Q: What does HSE06 give for the Y-Ti pair (Y_Hf–Ti_Hf) in o-hafnia [Pca2_1]?
A: The pair binding energy (positive = bound) for Ti_Hf^{0} + Y_Hf^{0} -> (Ti_Hf–Y_Hf)^{0} is 0.29 eV, the pair binding energy (positive = bound) for Ti_Hf^{0} + Y_Hf^{-} -> (Ti_Hf–Y_Hf)^{-} is 0.15 eV, the pair binding energy (positive = bound) for Ti_Hf^{-} + Y_Hf^{-} -> (Ti_Hf–Y_Hf)^{2-} is -0.10 eV and the pair binding energy (positive = bound) for Ti_Hf^{2-} + Y_Hf^{-} -> (Ti_Hf–Y_Hf)^{3-} is -0.31 eV.